formula & space group & system & method & remark & ω_max(Γ) [cm⁻¹] \\
\hline
In₃Al₂GaSb₆ & P31m & - & SevenNet-0 (machine-learned potential) & without LO-TO splitting & 272 \\
AuInTe4 & C2/m & +3% biaxial strain in the (001) plane, other dimensions held & r2SCAN & without LO-TO splitting & 185 \\
PbGeSTe & Cm & - & r2SCAN & without LO-TO splitting & 266 \\
NbPd4 & I4/m & -0.5% biaxial strain in the (001) plane & PET-OMat-S (machine-learned potential) & without LO-TO splitting & 192 \\